TiMoB₂ (titanium molybdenum boride) (No. 38)
functional: DFT-r2SCAN
resistivity times mean free path along worst axis: 31.3 ×10⁻¹⁶ Ω m²

Nb4MnRu3 (P4/mmm)
functional: DFT-r2SCAN
resistivity times mean free path along worst axis: 25.2 ×10⁻¹⁶ Ω m²

intermetallic Hf₄Mn₃Cu (No. 47)
functional: DFT-r2SCAN
resistivity times mean free path along worst axis: 17.1 ×10⁻¹⁶ Ω m²
spin polarisation of current: 26 %

intermetallic LiY₆In₅ (No. 65)
functional: DFT-r2SCAN
resistivity times mean free path along worst axis: 39.8 ×10⁻¹⁶ Ω m²

NiSn2Te2F2 (P-4m2)
functional: DFT-r2SCAN
resistivity times mean free path along worst axis: 763 ×10⁻¹⁶ Ω m²

intermetallic Ti₂CoPt₉ (No. 123)
functional: DFT-r2SCAN
resistivity times mean free path along worst axis: 18.7 ×10⁻¹⁶ Ω m²

intermetallic MgNi₂Zn₃ (No. 191)
functional: DFT-r2SCAN
resistivity times mean free path along worst axis: 14.6 ×10⁻¹⁶ Ω m²

Mn2AlC (P63/mmc)
functional: DFT-r2SCAN
resistivity times mean free path along worst axis: 27.9 ×10⁻¹⁶ Ω m²

BaRhPdIn2 (P4/nmm)
functional: DFT-r2SCAN
resistivity times mean free path along worst axis: 26.7 ×10⁻¹⁶ Ω m²

Ho₃ReB₇ (holmium rhenium boride) (No. 63)
functional: DFT-r2SCAN
resistivity times mean free path along worst axis: 50.6 ×10⁻¹⁶ Ω m²
spin polarisation of current: 1 %

Ti₃RhC₂ (titanium rhodium carbide) (No. 194)
functional: DFT-r2SCAN
resistivity times mean free path along worst axis: 28.2 ×10⁻¹⁶ Ω m²

intermetallic CaFe₄Al₈ (No. 139)
functional: DFT-r2SCAN
resistivity times mean free path along worst axis: 23.4 ×10⁻¹⁶ Ω m²
spin polarisation of current: 9 %

La2Ag3ZnAl4 (P-4m2)
functional: DFT-r2SCAN
resistivity times mean free path along worst axis: 21.2 ×10⁻¹⁶ Ω m²

Ti₈Au₂C₃N₃ (No. 164)
functional: DFT-r2SCAN
resistivity times mean free path along worst axis: 80.2 ×10⁻¹⁶ Ω m²

BaCuS2 (P4/nmm)
functional: DFT-r2SCAN
resistivity times mean free path along worst axis: 69.5 ×10⁻¹⁶ Ω m²

Ca₃Ga₄Ge₄ (calcium gallium germanide) (No. 71)
functional: DFT-r2SCAN
resistivity times mean free path along worst axis: 35.4 ×10⁻¹⁶ Ω m²

intermetallic MnRhGa (No. 194)
functional: DFT-r2SCAN
resistivity times mean free path along worst axis: 19.2 ×10⁻¹⁶ Ω m²
spin polarisation of current: -7 %

intermetallic RaGa₂ (No. 191)
functional: DFT-r2SCAN
resistivity times mean free path along worst axis: 40.3 ×10⁻¹⁶ Ω m²

Y2Rh3In (P-3m1)
functional: DFT-r2SCAN
resistivity times mean free path along worst axis: 29.2 ×10⁻¹⁶ Ω m²

Sc2Pt (P-62m)
functional: DFT-r2SCAN
resistivity times mean free path along worst axis: 30.8 ×10⁻¹⁶ Ω m²

AuNb₄Te₈ (gold niobium telluride) (No. 166)
functional: r²SCAN+rVV10
resistivity times mean free path along worst axis: 73.4 ×10⁻¹⁶ Ω m²
spin polarisation of current: -27 %

intermetallic Fe₂Co₃Pt₃ (No. 47)
functional: DFT-r2SCAN
resistivity times mean free path along worst axis: 14.2 ×10⁻¹⁶ Ω m²
spin polarisation of current: 57 %

intermetallic YPtCuAl₂ (No. 107)
functional: DFT-r2SCAN
resistivity times mean free path along worst axis: 16.6 ×10⁻¹⁶ Ω m²

Mg4Pt3Au (R-3m)
functional: DFT-r2SCAN
resistivity times mean free path along worst axis: 9.45 ×10⁻¹⁶ Ω m²